{"formula": "K2BrCl", "sg": "P4/mmm", "case": "3 + 3 superlattice", "xc": "G0W0+BSE", "refractive index at 589 nm with excitons": 1.618}
{"formula": "ZrSnO4", "sg": "Cmmm", "case": "1 + 1 superlattice", "xc": "HSE06+BSE", "refractive index at 589 nm with excitons": 2.131}
{"formula": "zirconium germanate", "sg": "Cmmm", "xc": "HSE06+BSE", "refractive index at 589 nm with excitons": 2.138}